Simulation summary

| Formula | Symmetry | Case | Theory | Remark | Result |
|---|---|---|---|---|---|
| As2O3 | C2 | sheet, 3 layers | rVV10 | - | effective mass of electrons 1.39 m_e |
| HfTa<sub>7</sub>C<sub>8</sub> | P2/m, #10 | neutral Ta vacancy (V<sub>Ta</sub>) (site 1 of 5), 32-atom cell, from the pure elements | HSE06 | doubtful: it includes the strain energy of another functional's geometry | energy of formation 4.71 eV |